Simulation summary

compound  space group  method  λ at the reflectance dip [nm]  reflectance at the dip [%]
MnCo5  P4/mmm  r²SCAN  520  53
BaMgAu₂Al₂  P-3m1, no. 164  r²SCAN  550  49
RhIn₄  P4/mmm, no. 123  r²SCAN  530  55
MgV₂Ru₃  P4/mmm, no. 123  r²SCAN  390  62
PdAs₄  P2₁/c, no. 14  r²SCAN  620  41
ScTi₂SnN  P4/mmm, no. 123  r²SCAN  440  41
SrCuIn  C2/m, no. 12  r²SCAN  450  45
SrZn2In2  I4/mmm  r²SCAN  700  51
AcOsAl₄Si₂  P4/mmm, no. 123  r²SCAN  500  48
Sc4Ir3Pd  P4/mmm  r²SCAN  410  29
Mg₈PdCu₂  Immm, no. 71  r²SCAN  670  61
La2Pd4Ga3Sn  P-4m2  r²SCAN  410  33
ScPd₅Ag₂  I4/mmm, no. 139  r²SCAN  500  55
NiGa₄  Im-3m, no. 229  r²SCAN  650  70
Sc₄AuGeC  Cmcm, no. 63  r²SCAN  740  43
Ca₃Cu₂Zn₂Si₄  Immm, no. 71  r²SCAN  540  35
Sc₆Pd₅Ag  Immm, no. 71  r²SCAN  460  22
Mn₂Ni₃Si  P6₃/mmc, no. 194  r²SCAN  550  53
Sc₈P₃S₄  C2/m, no. 12  r²SCAN  520  26
MgHf2ZrN  P4/mmm  r²SCAN  550  47
SrPtSn₂  P2₁/m, no. 11  r²SCAN  620  42
Ca2Zn3  Immm  r²SCAN  410  49
SrPdSn₂  R-3m, no. 166  r²SCAN  440  39
La₂SiP  Cmcm, no. 63  r2SCAN+rVV10  480  34
ordered Na₀.₅Li₁.₅Ge  Pnma, no. 62  r²SCAN  450  22
CuBi  Pmma, no. 51  r2SCAN+rVV10  520  55
Mg₄As₃  I-43d, no. 220  r²SCAN  750  14
Ir₂FeAl  Fm-3m, no. 225  r²SCAN  410  52
La₄MgAg₃  Pmmm, no. 47  r²SCAN  600  53
ScFe₂P₂  I4/mmm, no. 139  r²SCAN  390  37
La₃Rh₄P₄  Immm, no. 71  r²SCAN  740  44
AuInSn  F-43m, no. 216  r²SCAN  440  62